{"formula": "Zn7(SO4)2(OH)10", "sg": "P-1", "xc": "r2SCAN meta-GGA", "electron effective mass at 15° from the a axis [m_0]": 0.42, "effective electron mass at 14° to the [01−1] direction [m_0]": 0.44, "effective electron mass at 17° to the [1−1−1] direction [m_0]": 0.49}
{"formula": "triclinic TaCr3Ag2S8", "sg": "P1", "xc": "r2SCAN meta-GGA", "me* along b [m_0]": 1.6, "electron effective mass at 2° from the a axis [m_0]": 28}
{"formula": "Ag3Cd2RuO6", "sg": "C2/m", "xc": "r2SCAN meta-GGA", "effective electron mass at 20° to the [101] direction [m_0]": 1.2, "effective electron mass at 12° to the [10−1] direction [m_0]": 1.6, "me* along b [m_0]": 2.6}
{"formula": "tetragonal Hg2Cs3Cl2F5", "sg": "I4/mmm", "xc": "r²SCAN+rVV10", "ab-plane effective electron mass [m_0]": 0.53, "electron effective mass me* along the c direction [m_0]": 0.42}